When Co2O(CO3)2 (space group No. 5) is calculated with r2SCAN+U, the energy separation to the next valence band of the same spin is 0.04 eV. When BaCoCl4 (space group I41/amd) is calculated with r2SCAN+U+rVV10, the energy separation to the next valence band of the same spin is 0.00 eV. We ran r2SCAN+rVV10 on K2NpS4 (space group No. 139) and found that its energy separation to the next valence band of the same spin is 0.17 eV. When Bi2AlCrO6 (space group No. 146) is calculated with r2SCAN+U, the energy separation to the next valence band of the same spin is 0.01 eV. When BiIrF8 (space group P21/m) is calculated with r2SCAN+rVV10, the energy separation to the next valence band of the same spin is 0.43 eV. We ran r2SCAN+U on FrMn2O4 (space group P-1) and found that its energy separation to the next valence band of the same spin is 1.13 eV. We ran r2SCAN+rVV10 on Rb3Y2NpSe6 (space group C2/m) and found that its energy separation to the next valence band of the same spin is 0.01 eV. We ran r2SCAN+U on K2WF6 (space group No. 136) and found that its energy separation to the next valence band of the same spin is 0.00 eV. When CsGdFeO3 (space group No. 11) is calculated with r2SCAN+U, the energy separation to the next valence band of the same spin is 0.14 eV. When Ba3MnGe2O8 (space group No. 164) is calculated with r2SCAN+U, the energy separation to the next valence band of the same spin is 0.10 eV. We ran r²SCAN on NpHS (space group No. 187) and found that its energy separation to the next valence band of the same spin is 0.17 eV. When FeB12H12 (space group P-1) is calculated with r2SCAN+rVV10, the energy separation to the next valence band of the same spin is 0.00 eV. When Y3Ti4O12 (space group No. 62) is calculated with r2SCAN+U, the energy separation to the next valence band of the same spin is 0.00 eV. When La2CuIrO6 (space group No. 12) is calculated with r²SCAN, the energy separation to the next valence band of the same spin is 0.10 eV. When Cs3Mn4P12O36 (space group No. 8) is calculated with r2SCAN+U, the energy separation to the next valence band of the same spin is 0.03 eV and the absolute energy difference between the majority- and minority-spin VBMs is 0.14 eV. When Fr2NaYbF6 (space group Fm-3m) is calculated with r²SCAN, the energy separation to the next valence band of the same spin is 0.00 eV and the absolute energy difference between the majority- and minority-spin VBMs is 0.93 eV. When CrPaO5 (space group No. 5) is calculated with r²SCAN, the energy separation to the next valence band of the same spin is 0.06 eV. We ran r2SCAN+U on NaGd2WO6 (space group No. 12) and found that its energy separation to the next valence band of the same spin is 2.05 eV. We ran r2SCAN+U on MnSeO4 (space group No. 62) and found that its energy separation to the next valence band of the same spin is 0.05 eV. When Li4UF8 (space group Pnma) is calculated with r2SCAN+U, the energy separation to the next valence band of the same spin is 0.00 eV. When LiCrVO4 (space group No. 74) is calculated with r2SCAN+U, the energy separation to the next valence band of the same spin is 0.01 eV. When TlPuCl4 (space group No. 15) is calculated with r2SCAN+rVV10, the energy separation to the next valence band of the same spin is 0.00 eV and the absolute energy difference between the majority- and minority-spin VBMs is 1.90 eV. When TiV2Se4 (space group No. 43) is calculated with r²SCAN, the energy separation to the next valence band of the same spin is 0.01 eV. We ran r²SCAN on CaEuNCl (space group R3m) and found that its energy separation to the next valence band of the same spin is 0.00 eV and its absolute energy difference between the majority- and minority-spin VBMs is 2.31 eV.